Calculated properties

K5AuIBr3 (space group Cm)
functional: PET-OMAD-S (machine-learned potential)
polycrystalline shear wave velocity: 1.371 km s⁻¹
Debye temperature Θ_D from the average sound velocity: 136.4 K

Ti₃Rh₂Pd (space group #123)
functional: PBEsol
polycrystalline shear wave velocity: 2.382 km s⁻¹
Debye temperature Θ_D from the average sound velocity: 327.1 K

SrLaPd₄As₄ (space group #65)
functional: PET-OMAD-S (machine-learned potential)
polycrystalline shear wave velocity: 2.112 km s⁻¹
Debye temperature Θ_D from the average sound velocity: 263.2 K

RbSnH (space group Ama2)
functional: r²SCAN
polycrystalline shear wave velocity: 1.470 km s⁻¹
Debye temperature Θ_D from the average sound velocity: 155.4 K